Q: What does DD-PBE0 on HSE06 geometries give for N on O's site next to a vacancy of O in monoclinic ZrO2 (space group P21/c) (charge 0, spin 1/2, on the O site with 4 Zr at a mean 2.21 Å and the O site with 3 Zr at a mean 2.09 Å, about C1 symmetry, nucleus: Zr with 7 O at 2.06 to 2.28 Å, 3.39 Å from the atom with the most spin) (remark: hardly checked against measurements for such a metal; much of the isotropic part may be the PAW potential's error; the isotropic part is numerically unsure by about 3 MHz; the orbital term is left out, and may be large; the isotropic part lacks core polarization)?
A: The isotropic hyperfine parameter a for zirconium-91 is -8.72 MHz.

Task: estimate the hybrid DFT (HSE06) result for La replacing Hf in HZO (HfZrO4) (space group Pc, no. 7) (polar orthorhombic phase, Hf and Zr in alternate (001) planes, charge +1, spin 1, about C1 symmetry, nucleus: Zr with 7 O at 2.03 to 2.28 Å, 7.62 Å from the atom with the most spin) (remark: a lower, rearranged state exists; the defect's images may have set the spin's place; the isotropic part is numerically unsure by about 3 MHz; the isotropic part lacks core polarization).
Answer: isotropic hyperfine parameter a for zirconium-91 -7.18 MHz